Simulation summary

Within r2SCAN+D3(BJ), SrO2 (strontium dioxide) (Cmcm, orthorhombic) (+2.25% uniaxial strain along [001]) is found to have a lowest optical phonon at the zone centre (negative if imaginary) of 82.74 cm⁻¹, a mean electronic relative permittivity of 2.683 and a long-wavelength refractive index (mean over directions) of 1.638.
Within r2SCAN, RhPt5 (Cmmm, orthorhombic) (-3% biaxial strain in the (010) plane) is found to have a lowest optical phonon at the zone centre (negative if imaginary) of 91.34 cm⁻¹.
Within PBEsol, Cu2SnO3 (Imm2, orthorhombic) is found to have a lowest optical phonon at the zone centre (negative if imaginary) of -63.70 cm⁻¹.
LuRuSn (P4/nmm, tetragonal) was studied in PBEsol, where its lowest optical phonon at the zone centre (negative if imaginary) equals 78.75 cm⁻¹, its resistivity from phonons at 300 K (in the basal plane) equals 27.72 μΩ cm, its resistivity from phonons at 300 K (along c) equals 43.61 μΩ cm, its electron-phonon coupling constant λ equals 0.337 and its electrons' mean free path at 300 K equals 5.989 nm.
Pd2AuIn (P4/mmm, tetragonal) was studied in MACE-MPA-0 (machine-learned potential), where its lowest optical phonon at the zone centre (negative if imaginary) equals 84.33 cm⁻¹.
Co3Si (Pm-3m, cubic) was studied in r2SCAN, where its lowest optical phonon at the zone centre (negative if imaginary) equals 196.2 cm⁻¹.
Within PBEsol, InGa3P3As (R3m, rhombohedral) (-1% biaxial strain in the (0001) plane) is found to have a lowest optical phonon at the zone centre (negative if imaginary) of 40.98 cm⁻¹.
TaNbN2 (Pmm2, orthorhombic) was studied in HSE06, where its lowest optical phonon at the zone centre (negative if imaginary) equals 129.2 cm⁻¹.
Sc3Bi2 (R-3m) was studied in PET-OMAD-S (machine-learned potential), where its lowest optical phonon at the zone centre (negative if imaginary) equals 56.26 cm⁻¹.
Sr4Au4As3P (Imm2) (-1.5% biaxial strain in the (001) plane) was studied in HSE06, where its lowest optical phonon at the zone centre (negative if imaginary) equals 26.57 cm⁻¹.
Within optPBE-vdW, NiCu2 (I4/mmm, tetragonal) is found to have a lowest optical phonon at the zone centre (negative if imaginary) of 147.5 cm⁻¹.
Within HSE06, SrCa2SSe2 (Immm, orthorhombic) is found to have a lowest optical phonon at the zone centre (negative if imaginary) of 109.4 cm⁻¹.
Rb2OsO2F4 (C2/m, monoclinic) (+0.75% shear strain between [010] and [100]) was studied in r2SCAN+D3(BJ)-ATM, where its lowest optical phonon at the zone centre (negative if imaginary) equals 72.00 cm⁻¹, its mean electronic relative permittivity equals 2.573 and its long-wavelength refractive index (mean over directions) equals 1.604.
Within BEEF-vdW, TiNiIrAl (F-43m, cubic) (at 8 GPa) is found to have a lowest optical phonon at the zone centre (negative if imaginary) of 143.0 cm⁻¹.
TiTaWCu (F-43m, cubic) was studied in HSE06, where its lowest optical phonon at the zone centre (negative if imaginary) equals 167.3 cm⁻¹.
LaCu2BiO2S2 (P4mm, tetragonal) (on the lattice of LaCu2BiO2Se2) was studied in HSE06, where its lowest optical phonon at the zone centre (negative if imaginary) equals -25.08 cm⁻¹.